DFT results

When Mg3Ni3Al2 in No. 166 is calculated with r²SCAN, the net spin moment is 0.00 Bohr magnetons per atom. When NaLi2Sc4W3Mo2Co2 in No. 123 is calculated with r²SCAN (remark: the magnetic order is undecided), the net spin moment is 0.04 Bohr magnetons per atom. We ran r²SCAN on Ru2Al2Ge in No. 139 and found that its net spin moment is 0.00 Bohr magnetons per atom. When MgSi2B12 in No. 39 is calculated with r²SCAN, the net spin moment is 0.00 Bohr magnetons per atom. When Rb4Ba4TiNb2WO15(O2) in No. 1 is calculated with r²SCAN, the net spin moment is 0.00 Bohr magnetons per atom. We ran r²SCAN on KCuCO3 in No. 64 and found that its net spin moment is 0.00 Bohr magnetons per atom. When Li2Co5O10 in No. 12 is calculated with r²SCAN, the net spin moment is 0.00 Bohr magnetons per atom. When CsPt8Si8 in No. 83 is calculated with r²SCAN, the net spin moment is 0.00 Bohr magnetons per atom. We ran HSE06 on Pb2HfO4 in No. 135 and found that its net spin moment is 0.00 Bohr magnetons per atom. We ran PBEsol on alpha-zirconium monosilicide and found that its net spin moment is 0.00 Bohr magnetons per atom. When Sc4ZrC4 in No. 87 is calculated with r²SCAN (remark: the magnetic order is undecided), the net spin moment is 0.09 Bohr magnetons per atom. We ran r²SCAN on CdZnHf4N3 in No. 156 and found that its net spin moment is 0.00 Bohr magnetons per atom. We ran r²SCAN on YBeSiN3 in No. 9 and found that its net spin moment is 0.00 Bohr magnetons per atom. When CuGa15As15I in No. 8 is calculated with r²SCANh, the net spin moment is 0.00 Bohr magnetons per atom. When KBeN in Cmce is calculated with r²SCAN, the net spin moment is 0.00 Bohr magnetons per atom. When Ti10Hg7N6 in No. 160 is calculated with PBEsol, the net spin moment is 0.00 Bohr magnetons per atom. When MgIn2S4 (magnesium thioindate) in No. 62 is calculated with r²SCAN, the net spin moment is 0.00 Bohr magnetons per atom. When CeTb3Se6 in No. 146 is calculated with r²SCAN (remark: 4f moments left out), the net spin moment is 0.00 Bohr magnetons per atom. We ran r²SCAN on Sr2Nb2SiO7 in No. 29 and found that its net spin moment is 0.00 Bohr magnetons per atom. When GaSe2 in No. 2 is calculated with r²SCAN+D4, the net spin moment is 0.00 Bohr magnetons per atom. We ran r²SCAN+rVV10 on CuIn3P2Te2 in No. 115 and found that its net spin moment is 0.00 Bohr magnetons per atom. When Li2BaSrGa2N4 in No. 4 is calculated with r²SCAN, the net spin moment is 0.00 Bohr magnetons per atom. We ran r²SCAN on Ti4TaN4 in No. 87 and found that its net spin moment is 0.00 Bohr magnetons per atom. We ran r²SCAN on Cs4BaSrTh2O8 in C2/m and found that its net spin moment is 0.00 Bohr magnetons per atom.